Computed values

Crystal; Symmetry; Theory; Result
InTi₃N₂; P6₃/mmc, #194; r2SCAN, Reuss's bound at 300 K; Reuss bulk modulus at 300 K by r2SCAN 169.4 GPa
InGaS3; Cmc21; ensemble Monte Carlo (on r2SCAN's valleys corrected by HSE06); "fall of the electrons' velocity between the field of its maximum and twice that field 34 %; maximum drift velocity of electrons 1.27 10⁷ cm/s; field at which electrons reach 90% of their maximum velocity 62 kV/cm; electron mobility along the field by Monte Carlo 300 cm²/(V s); field at the electrons' peak velocity 86 kV/cm; mean energy of electrons at 100 kV/cm 0.195 eV"
PbAl₂Te₄; P4/nbm, #125; r2SCAN+rVV10; "density 5.72 g/cm³; energy above competing phases 15 meV/atom; cohesive energy 3.46 eV/atom"
Pb2P3O10; Cm; r²SCAN; root-mean-square Fermi velocity 1.82 10⁵ m/s